DFT results

[r²SCAN+rVV10] P in place of N at the 180° domain wall on (11-20) in wurtzite AlN, the armchair inversion boundary, charge 0, one defect per 107 Å² of wall (remark: not checked against measurements): defect–wall interaction energy, with attraction counted as positive = 0.029 eV, absolute energy difference between the two domains = 0.000 eV
[r²SCAN-D4//ωB97X-D3(BJ)] reaction TeBr3(g) + e⁻ → TeBr2(g) + Br⁻(g) (remark: not checked against measurements): thermochemical threshold at 0 K = -1.86 eV
[r²SCAN] oxygen vacancy (V_O) close to the interface between amorphous HfO2 and amorphous InGaZnO4, 2.0 Å into the amorphous InGaZnO4 from interface 2, total charge +2, reaction: H in the O vacancy + H on a nearby anion → the vacancy + H2 (remark: one path at one site in one model; an end point may not be fully relaxed; the path dips below its start; not checked against measurements): ΔE = E_final − E_initial = 0.54 eV
[PBE0-D3(BJ)/SMD//B3LYP-D4] Si–O bond-breaking reaction between H2O and the organosilicate low-k model compound Si(OSiH3)2(CH3)-OSiH3 in the aqueous phase, extra explicit H2O: 3, medium: pure water, mechanism: associative (remark: this method missed its lab check): free energy of the pre-reaction complex with respect to the isolated reactants at 25 °C = 24.5 kJ mol⁻¹, Gibbs energy change at 25 °C on going from the separated reactants to transition state 1 (Si-O formation accompanied by 2 H transfers) = 110.1 kJ mol⁻¹, ΔG of the first intermediate (adduct) vs. separated reactants at 25 °C = 103.0 kJ mol⁻¹, ΔG(separated reactants → adduct Int2) at 25 °C = 100.7 kJ mol⁻¹, Gibbs free energy of the third transition state (Si–O cleavage with 3 H transfers) relative to the separated reactants at 25 °C = 106.2 kJ mol⁻¹, relative Gibbs energy of the post-reaction complex (25 °C, separated reactants as zero) = 25.3 kJ mol⁻¹
[r²SCAN+rVV10] a free-standing (001) film of 2 cation layers cut from polar orthorhombic (Pca21) HfO2, polar axis c, with 2 H2O taken up on each face per 26 Å² cell, faces named by its polarization as cut (remark: not checked against measurements; the film left that phase as it relaxed, and what it became depends on the search): avg. O bond length (O CN = 3, negative polar face) = 2.07 angstrom, average Bader charge of O bonded to 3 cations at the negative polar face = -1.30 e, mean length of the bonds from OH to its 2 coordinating metal ions at the negative polar termination = 2.19 angstrom, average Bader charge qB of OH bridging 2 cations on the negatively polarised face = -0.69 e
[DD-RSH-CAM] monoclinic ZrO2, N-for-O substitution (NO), Wyckoff 4e, neighbour shell 3 × Zr + 1 × O, d_avg = 2.21 Å: nearest-neighbour distance dNN of N (neighbour: O), charge +5 = 1.23 angstrom, off-center displacement of N (charge state +5) = 1.14 angstrom, nearest-neighbour distance dNN of N (neighbour: O), charge +4 = 1.30 angstrom, off-center displacement of N (charge state +4) = 1.02 angstrom, nearest-neighbour distance dNN of N (neighbour: O), charge +3 = 1.24 angstrom, off-center displacement of N (charge state +3) = 0.90 angstrom
[r²SCAN ΔSCF] amorphous gallium-zinc oxide (5:1 Ga:Zn), metal atom (of those within 4 Å) whose 1s level changes most at interstitial H (charge +1) (remark: not checked against measurements; a learned potential made the glass; without the cell's charged background, about 0.2 eV higher per unit of positive charge; some sites include a lasting rearrangement of the glass): average Ga 2p binding energy shift for 4 sites occupied by Ga, with respect to the Ga average in the defect-free film = 0.18 eV, minimum Ga 2p core-level binding-energy shift over 4 Ga sites (relative to the Ga mean in the defect-free film) = -0.09 eV, Ga 2p binding energy minus its mean over Ga atoms in the defect-free film, highest of 4 sites where the atom in question is Ga = 0.46 eV, average Zn 2p binding energy shift for 4 sites occupied by Zn, with respect to the Zn average in the defect-free film = 0.21 eV, minimum Zn 2p core-level binding-energy shift over 4 Zn sites (relative to the Zn mean in the defect-free film) = -0.55 eV, Zn 2p binding energy minus its mean over Zn atoms in the defect-free film, highest of 4 sites where the atom in question is Zn = 0.97 eV
[PBE0-D3(BJ)] gaseous NiCl2(PMe3)2 (remark: a ground state's spin is unsure): Ni-Cl bond length (central atom to ligand) = 2.158 angstrom, Ni-P bond length (central atom to ligand) = 2.210 angstrom, intrinsic atomic orbital charge on the central Ni = 0.58 e, Q_Bader of the central Ni = 0.57 e